{"formula": "a-TiO2 slab with 4.1 surface OH per nm²", "case": "reaction [C2H3O2]* + MoCl5 → Cl* + [C2H3O2]MoCl4* at a full inhibitor layer of acetic acid (bound by AcOH + OH* → C2H3O2* + H2O; 4.1 per nm²), less one molecule per cell,, cell footprint 1.46 nm², gas pressure set to 10 Pa", "xc": "transition-state theory on r2SCAN+rVV10", "remark": "not checked against measurements; an unconfirmed saddle; one patch of a glass that a learned potential made; other bonds change too; the product can fall back, so it assumes a further step that takes 1 s; with estimated vibrations", "log10 of the net rate per site in s⁻¹, ignoring competing reactions (250 °C)": -10.0, "log10 of the net rate per site in s⁻¹, ignoring competing reactions (400 °C)": -10.9, "log10 of the net rate per site in s⁻¹, ignoring competing reactions (550 °C)": -11.5}
{"formula": "antiparallel-stacked SnS2 bilayer in the AbC AcB configuration", "case": "under +2% biaxial strain, stacking listed bottom to top, anions in uppercase", "xc": "LDA", "remark": "not checked against measurements", "calculated band gap [eV]": 1.22}
{"formula": "gas-phase dissociation WMe4⁻ → WMe3 + CH3⁻", "xc": "ωB97M-V//ωB97X-D3(BJ)", "remark": "not checked against measurements", "dissociation energy at 0 K [eV]": 3.09}
{"formula": "4H-SiC", "case": "N_i-As_Si complex, 4H polytype, charge +1, spin 1/2, on the quasi-cubic site of Si, about C1 symmetry, nucleus: C with 4 Si at 1.86 to 1.89 Å, 2.81 Å from the atom with the most spin", "xc": "HSE06", "isotropic ¹³C hyperfine coupling a [MHz]": 16.8, "axial ¹³C hyperfine coupling b (A∥ = a + 2b) [MHz]": 3.05, "net spin on the atom (in its Voronoi cell) [electrons]": 0.027, "net s spin on the atom (in its PAW sphere) [electrons]": 0.003, "net p spin on the atom (in its PAW sphere) [electrons]": 0.014}
{"formula": "gaseous AlMe2(NHtBu)", "case": "name: (tert-butylamido)dimethylaluminium", "xc": "B2GP-PLYP-D3(BJ)//ωB97X-D3(BJ)", "vertical ionization energy [eV]": 8.53}
{"formula": "OH-terminated α-cristobalite SiO2(101) with 4.9 single Si-OH groups per nm²", "case": "band of the O-H stretch of hydrogen-bonded OH bonded to Si (one mode per cell) at the reacting site after the step Hf-O-H* + HfCl4 → Hf-O-HfCl3* + HCl (earlier: HfCl4 binds at O-H and loses Cl as HCl, then H2O replaces the grafted group's Cl with OH, releasing HCl (three times)), A_cell = 1.6 nm²", "xc": "r2SCAN+rVV10", "remark": "not checked against measurements; the product may have lower forms", "infrared intensity (per cell, field normal to the surface) [km/mol]": 110}
{"formula": "diamond cubic Si", "case": "Sb_Si-Au_Si complex, spin magnetic moments of 2 and 1 μB in charge states 0 and -1, respectively", "xc": "HSE06", "remark": "the spin is unsure", "transition level above valence band (0/-1) [eV]": 0.76, "transition level below conduction band (0/-1) [eV]": 0.38}
{"formula": "O vacancy with added NH near the interface of amorphous Al2O3 on bixbyite In2O3(001)", "case": "in bixbyite In2O3, 0.0 Å from interface 1", "xc": "r²SCAN", "remark": "one site in one model; not checked against measurements", "binding energy (positive if bound) relative to a free NH radical (charge +1 before and after) [eV]": 4.18, "binding energy (positive if bound) relative to a free NH radical (charge 0 before and after) [eV]": 5.43, "binding energy (positive if bound) relative to a free NH radical (Fermi level at the VBM of bixbyite In2O3) [eV]": 2.47, "binding energy (positive if bound) relative to a free NH radical (Fermi level at mid-gap of bixbyite In2O3) [eV]": 4.13, "binding energy (positive if bound) relative to a free NH radical (Fermi level at the CBM of bixbyite In2O3) [eV]": 5.43}
{"formula": "wurtzite AlN", "case": "Pd_Al center", "xc": "DD-RSH-CAM", "emission width at 300 K (electron capture at charge 0) [eV]": 0.57}
{"formula": "MoP", "sg": "P-6m2, no. 187", "case": "free-standing wire, 0.58 nm across and running along [2-1-10],, wire stoichiometry Mo3P3, 6 atoms in the 1D unit cell", "xc": "r²SCAN", "remark": "not checked against measurements; magnetic here, unlike the bulk, perhaps spuriously", "excess energy over the bulk crystal (0 K) [eV/atom]": 1.428, "excess energy per nominal surface area (0 K) [J/m²]": 2.32}
{"formula": "a-In–Ga–Zn–O with cation ratio In:Ga:Zn = 2:1:1", "case": "H atom (of a hydroxyl; nearest O at 1.007 and 1.59 Å; its O has Zn at 2.10 Å (which has 4 O), In at 2.21 Å (5 O), In at 2.28 Å (5 O)) at interstitial H (charge +1; as a hydroxyl; nearest metals Ga at 2.5 Å, Zn at 2.6 Å, In at 2.7 Å, Zn at 2.8 Å and In at 3.0 Å)", "xc": "LAK on r2SCAN geometries", "remark": "such values missed their lab check, which had only other elements; a learned potential made the glass; includes a lasting rearrangement of the glass", "quadrupole coupling C_Q of ²H [MHz]": 0.174, "field-gradient asymmetry η": 0.11}
{"formula": "dual cation-doped m-Hf0.5Zr0.5O2 (P21/c) with Y on 6.25% and Sc on 6.25% of cation sites and charge-compensating vacancies on 3.12% of O sites", "case": "zero pressure, one Hf14Zr14Y2Sc2O62 SQS", "xc": "r²SCAN", "mean static permittivity (at fixed strain)": 18.3, "lowest principal static permittivity (at fixed strain)": 15.6, "middle principal static permittivity (at fixed strain)": 18.8, "highest principal static permittivity (at fixed strain)": 20.4}
{"formula": "CH2OH* → CH2* + OH* step on Si-terminated RhSi(011), MnP prototype, with b < a < c", "xc": "optB88-vdW//rev-vdW-DF2", "remark": "not checked against measurements", "reaction energy (each species adsorbed separately) [eV]": -1.20}
{"formula": "GaAs:C (F-43m, N_C = 3.4×10²⁰ cm⁻³, 1.56% of As sites)", "case": "periodically repeated neutral dopants, lattice constants fixed at the undoped r2SCAN values", "xc": "r²SCAN", "remark": "the same calculation in HSE06 missed its lab check", "change from spin-orbit coupling in the optical effective mass (undoped host with as many holes in rigid bands) [%]": 23}
{"formula": "Ni2Si", "sg": "Pnma, no. 62", "case": "F_i migration", "xc": "PBEsol on rescaled r2SCAN geometries", "remark": "not checked against measurements", "migration barrier for diffusion in three dimensions (without zero-point energy) [eV]": 0.65, "migration barrier for diffusion in three dimensions (with zero-point energy from r2SCAN) [eV]": 0.63}
{"formula": "Ir", "sg": "Fm-3m, no. 225", "case": "free-standing (100) slab, 0.77 nm thick,, slab of 4 atomic layers, ordered N adlayer (6.7 atoms/nm²) on the top surface", "xc": "RPBE on rescaled r2SCAN geometries", "remark": "this method missed its lab check on elements' work functions", "work function (mean of the top and bottom faces) [eV]": 5.26}
{"formula": "Al(iPr)3 adsorbed on hydroxylated α-Al2O3(0001), with 15.3 bridging OH per nm²", "case": "coverage 0.73 per nm², intact", "xc": "ωB97M-V//r2SCAN+rVV10", "remark": "not checked against measurements", "adsorption energy (negative if bound) [eV]": -1.74}
{"formula": "chlorinated monoclinic HfO2(-111), with 2.3 terminal Cl and 6.9 bridging Cl per nm²", "case": "(dimethylamino)trimethylsilane adsorbed, 1.31 nm² cell", "xc": "HSE06-D3(BJ)//r2SCAN+rVV10", "remark": "not checked against measurements; includes the strain of a crowded layer", "molecular adsorption energy (negative if bound) [eV]": -0.63}
{"formula": "model structure 2 for the GeO2-on-Ge(001) system", "case": "O atom (bonded to 2 Ge at 1.76 Å with an angle of 143°; 1.7 Å into the Ge from the interface) in a stack", "xc": "HSE06 ΔSCF", "remark": "atoms' shifts narrowly missed their lab check; one small model of the interface; includes this model's interface dipole", "core-level O 1s binding-energy shift (relative to the mean line inside the amorphous GeO2) [eV]": -1.20}
{"formula": "pseudomorphic Au on Pd(110)", "case": "2 monolayers", "xc": "r2SCAN+rVV10", "remark": "the program warned about an electronic state; the slab's magnetism may be an artefact", "work function [eV]": 5.10, "shortest distance from the first layer to substrate Pd [Å]": 2.81, "Bader charge per atom of the first layer [e]": -0.03, "magnitude of the top layer's Hirshfeld spin moment per atom [μB]": 0.01, "top layer's d-band centre relative to the Fermi level [eV]": -3.40}
{"formula": "alpha-Si3N4", "sg": "P31c", "case": "Ga on Si's site, on the 6c site with 4 N neighbours at a mean 1.73 Å, with the pure elements as reservoirs", "xc": "r2SCAN with HSE06 band edges", "remark": "not checked against measurements", "formation energy with Fermi level in mid gap [eV]": 1.73, "most stable charge with Fermi level in mid gap [e]": -1}
{"formula": "single gas-phase pair of neutral Fe and As atoms", "case": "lowest-energy electronic solution found, head-on encounter, energy as ECM", "xc": "scalar-relativistic PBE0", "remark": "not checked against measurements", "distance of closest approach (at 1 eV) [Å]": 1.741, "distance of closest approach (at 3 eV) [Å]": 1.645, "distance of closest approach (at 10 eV) [Å]": 1.463, "distance of closest approach (at 30 eV) [Å]": 1.253, "distance of closest approach (at 100 eV) [Å]": 1.002, "distance of closest approach (at 300 eV) [Å]": 0.780}
{"formula": "low-density amorphous structure of InGaZnO4 at 5.24 grams per cubic centimetre", "case": "Ga atom (bonded to 4 O at 1.80 to 1.91 Å), defect-free, melt-quenched sample 4", "xc": "LAK on r2SCAN geometries", "remark": "such values missed their lab check; a learned potential made the glass", "quadrupole coupling C_Q of ⁷¹Ga [MHz]": 18.2}
{"formula": "cyclo[C(CH2CH3)CH2CH2CHCH]* on Si-terminated IrSi(011) (lattice axes b < a < c)", "xc": "rev-vdW-DF2", "net Bader charge on the adsorbate [e]": -1.23, "work function change on adsorption (one adsorbate per 1.57 nm²) [eV]": -0.33, "highest harmonic wavenumber of the adsorbate [cm-1]": 3008}